* o-phase Hf0.5Zr0.5O2 MIM stack (TiN(111) electrodes, O excess of 5.6 atoms nm⁻²), mean line of the regular N atoms inside the electrode in a stack: PBEsol on r2SCAN geometries (remark: one small model of the interface; the oxide has a head-to-head domain wall) σ of the initial-state N 1s core-level shifts over atoms 0.02 eV
* Si3N4 on Si(111), mean line of the regular N atoms inside the amorphous Si3N4 in a stack: PBEsol on HSE06 geometries (remark: one small model of the interface) σ of the initial-state N 1s core-level shifts over atoms 0.43 eV
* amorphous HfO2 sandwiched between TiN(001) electrodes, mean line of the regular N atoms inside the electrode in a stack: PBEsol on r2SCAN geometries (remark: one small model of the interface; the stack has a lower, rebuilt form) σ of the initial-state N 1s core-level shifts over atoms 0.05 eV
* atomistic model 2 of a layer of SiO2 on top of Si3N4, mean line of the regular N atoms inside the amorphous Si3N4 in a stack: PBEsol on HSE06 geometries (remark: one small model of the interface) σ of the initial-state N 1s core-level shifts over atoms 0.35 eV